Simulation summary

Task: estimate the r2SCAN on r2SCAN+rVV10 geometries result for a surface Mo atom (bonded to 2 O and 10 Mo, and to N of the adsorbate; 1.0 Å below the adsorbate-free surface's top heavy atom) beside intact adsorbed pyridine on half-monolayer (2×1) phase of O in triply coordinated sites on Mo(110) (at a coverage of 0.89/nm²).
Answer: ground-state QTAIM charge of Mo 0.79 e and atoms-in-molecules (AIM) charge on Mo with the core vacancy present and its charge counted 0.33 e